formula, space group, method, cell volume per atom [Å^3/atom]
Ba3Nb4O12, I4/mmm, DFT-r2SCAN, 14.0
FeZrTe, "F-43m, cubic", DFT-PBE, 18.8
W2Os5B4, "R-3m, rhombohedral", DFT-PBE, 11.9
RbScHf2O6, "P-3m1, trigonal", r2SCAN+rVV10, 12.7
Sr2VO3Cl, P4/nmm, DFT-r2SCAN, 15.7
La(CN2)I, P21/m, r2SCAN+rVV10, 23.3
BaSn2Br6, "P-31m, trigonal", HSEsol, 37.6
CsCuTe4, P212121, r2SCAN+rVV10, 35.1